Computed values

RPBE//rev-vdW-DF2 gives SiCl$_3$OH* dissociation into SiCl$_2$OH* and Cl* on Si-terminated Mo$_3$Si(110) with 11.8 preadsorbed O atoms per nm² (lateral cell area: 1.35 nm²) (remark: the surface itself rearranges; the layer rearranges into a lower form than its reference; the layer has a lower arrangement that the search missed) a reverse barrier height, E$_b$,rev, from products at infinite separation on the surface of 1.06 eV.

r2SCAN+rVV10//rev-vdW-DF2 predicts that the reaction Si3H8* → SiH3SiH2SiH2* + H* on Si-terminated CoSi2(111) precovered with 0.7 iPr-dad per nm² (1.49 nm² cell, iPr-dad: 1,4-diisopropyl-1,4-diazabutadiene) (remark: the same calculation in rev-vdW-DF2 missed its lab check on clean surfaces' barriers; an adsorbed state may be short-lived) has a reverse barrier height, E$_b$,rev, from products at infinite separation on the surface of 1.75 eV.

RPBE//rev-vdW-DF2 predicts that the step Si$_3$H$_8$* + Br* -> SiH$_3$SiH$_2$SiH$_2$* + HBr* on Si-terminated tetragonal MoSi$_2$(112) at 6.5 Br per nm² precoverage (lateral cell area: 1.24 nm²) (remark: the surface itself rearranges; the layer rearranges into a higher form than its reference, and a lower one may exist; the layer has a lower arrangement that the search missed; the barrier may be too high, as the path starts above the reactants' lowest state) has a reverse barrier height, E$_b$,rev, from products at infinite separation on the surface of 1.95 eV.

RPBE//rev-vdW-DF2 gives the reaction AlH(CH3)2* → Al(CH3)2* + H* on Al/Ni-terminated NiAl(110) precovered with 7.5 CH3 per nm² (0.94 nm² cell) (remark: the layer rearranges into a higher form than its reference, and a lower one may exist; an adsorbed state may be short-lived; the layer rearranges into a lower form than its reference; the layer has a lower arrangement that the search missed; counts from the reactant's rearranged layer; the top may be too high, as its layer is in a higher form than the reactant's) a reverse barrier height, E$_b$,rev, from products at infinite separation on the surface of 0.50 eV.

rev-vdW-DF2 predicts that the reaction SiH2I2* → SiHI2* + H* on Co/Si-terminated CoSi(100) precovered with 20.5 Co per nm² (1.17 nm² cell) (remark: this method missed its lab check on clean surfaces' barriers; an adsorbed state may be short-lived; the saddle is mainly another motion than the bond's breaking; further bonds break past the saddle) has a reverse barrier height, E$_b$,rev, from products at infinite separation on the surface of 1.76 eV.

optB88-vdW//rev-vdW-DF2 predicts that the reaction Si$_3$H$_8$* → SiH$_3$SiH$_2$* + SiH$_3$* on Ni/Si-terminated NiSi(111) precovered with 2.6 PF$_3$ per nm² (lateral cell area: 1.16 nm²) (remark: the same calculation in rev-vdW-DF2 missed its lab check on clean surfaces' barriers; the layer rearranges into a higher form than its reference, and a lower one may exist; a lower path, on which other bonds change too, may exist) has a reverse barrier height, E$_b$,rev, from products at infinite separation on the surface of 2.62 eV, a transition-state energy relative to the gas-phase reactant of 0.66 eV and a ΔΔE_TS (covered − clean, each vs. gas phase) of 0.52 eV.

optB88-vdW//rev-vdW-DF2 predicts that the surface reaction CH$_3$CH$_2$I_ads → CH$_2$CH$_2$I_ads + H_ads on Mo(110) with 5.3 × 10¹⁴ cm⁻² of preadsorbed I (lateral cell area: 1.12 nm²) (remark: the same calculation in rev-vdW-DF2 missed its lab check on clean surfaces' barriers; the layer rearranges into a higher form than its reference, and a lower one may exist; the barrier may be too high, as the path starts above the reactants' lowest state; the saddle is mainly another motion than the bond's breaking; further bonds break past the saddle) has a reverse barrier height, E$_b$,rev, from products at infinite separation on the surface of 0.09 eV.

RPBE//rev-vdW-DF2 gives SiH$_3$Cl* → SiH$_2$Cl* + H* on the Si-terminated tetragonal WSi$_2$(112) surface with 4.8 CH$_3$/nm² preadsorbed (lateral cell area: 1.24 nm²) (remark: the surface itself rearranges; the layer rearranges into a higher form than its reference, and a lower one may exist) a reverse barrier height, E$_b$,rev, from products at infinite separation on the surface of 1.30 eV and a transition-state energy relative to the gas-phase reactant of 2.13 eV.

r2SCAN+rVV10//rev-vdW-DF2 gives the reaction CH3OH* → CH3* + OH* on Ir(211) precovered with 12.8 F per nm² (1.09 nm² cell) (remark: the same calculation in rev-vdW-DF2 missed its lab check on clean surfaces' barriers; the layer rearranges into a higher form than its reference, and a lower one may exist; the barrier may be far too high, as the path may not begin at the reactant's lowest pose) a reverse barrier height, E$_b$,rev, from products at infinite separation on the surface of 1.66 eV.

RPBE//rev-vdW-DF2 predicts that Si$_2$H$_6$(ads) → SiH$_3$SiH$_2$(ads) + H(ads) on Me-amd-precovered (2.4 nm⁻²) Ru(10$\bar{1}$5) (1.69 nm² cell, Me-amd: N,N'-dimethylacetamidinate) (remark: an adsorbate has partly split; an adsorbed state may be short-lived) has a reverse barrier height, E$_b$,rev, from products at infinite separation on the surface of 0.39 eV.

rev-vdW-DF2 gives the reaction SiH2I2* → SiHI2* + H* on Si-terminated PtSi(011) (axes b < a < c) precovered with 17.7 Pt per nm² (1.58 nm² cell) (remark: this method missed its lab check on clean surfaces' barriers; a pose with a barely broken bond is lower; an adsorbed state may be short-lived; the saddle is mainly another motion than the bond's breaking) a reverse barrier height, E$_b$,rev, from products at infinite separation on the surface of 1.20 eV.

RPBE//rev-vdW-DF2 predicts that the surface reaction SiH$_2$Cl$_2$* ⟶ SiHCl$_2$* + H* over Si-terminated MnP-type RhSi (011) (b < a < c) bearing 12.6 Si per nm² of precoverage (lateral cell area: 1.58 nm²) (remark: the search may have missed a lower arrangement of the layer) has a reverse barrier height, E$_b$,rev, from products at infinite separation on the surface of 1.34 eV and a transition-state energy relative to the gas-phase reactant of 0.84 eV.